DFT results

Task: estimate the LC-ωPBE + transition-state theory with a kT/h prefactor result for a near-interface C dangling bond backed by three Si, SiO$_2$ on 4H-SiC(11$\bar{2}$0) (0.8 Å into the 4H-SiC from interface 2, total charge 0, reaction: C• + H2 → C-H + H) (remark: one path at one site in one model; the same calculation in HSE06 missed its lab check).
Answer: lg(k$_f$/s⁻¹), ZPE-corrected, at 125 °C 1.6, lg(k$_f$/s⁻¹), ZPE-corrected, at 400 °C 6.4, log10 of the ZPE-corrected reverse rate constant in s⁻¹ at 125 °C 2.8 and log10 of the ZPE-corrected reverse rate constant in s⁻¹ at 400 °C 7.1

Task: estimate the RPBE + transition-state theory with a kT/h prefactor result for a regular Ge-Ge bond near the interface of nitrided GeO2 on Ge(001) (1.1 Å into the Ge from interface 2, total charge 0, reaction: Ge-Ge + H2 → Ge-H + H-Ge) (remark: one path at one site in one model; not checked against measurements).
Answer: lg(k$_f$/s⁻¹), ZPE-corrected, at 125 °C -17.2, lg(k$_f$/s⁻¹), ZPE-corrected, at 400 °C -4.7, log10 of the ZPE-corrected reverse rate constant in s⁻¹ at 125 °C -3.2 and log10 of the ZPE-corrected reverse rate constant in s⁻¹ at 400 °C 3.6

Task: estimate the HSE06 + transition-state theory with a kT/h prefactor result for oxygen vacancy near the a-HfO$_2$/a-In$_2$O$_3$ interface (6.5 Å into the amorphous In2O3 from interface 1, total charge +2, reaction: H in the O vacancy + H on a nearby anion → the vacancy + H2) (remark: one path at one site in one model; may include a change elsewhere in the stack; the reactants have a lower arrangement; not checked against measurements).
Answer: lg(k$_f$/s⁻¹), ZPE-corrected, at 125 °C 1.6 and lg(k$_f$/s⁻¹), ZPE-corrected, at 400 °C 6.5

Task: estimate the RPBE + transition-state theory with a kT/h prefactor result for oxygen vacancy near the a-Al$_2$O$_3$/a-In$_3$GaZn$_2$O$_8$ interface (5.1 Å into the amorphous Al2O3 from interface 2, total charge 0, reaction: the O vacancy + H2 → 2 H on its cations) (remark: one path at one site in one model; not checked against measurements).
Answer: lg(k$_f$/s⁻¹), ZPE-corrected, at 125 °C 1.3, lg(k$_f$/s⁻¹), ZPE-corrected, at 400 °C 6.3, log10 of the ZPE-corrected reverse rate constant in s⁻¹ at 125 °C -2.6 and log10 of the ZPE-corrected reverse rate constant in s⁻¹ at 400 °C 4.0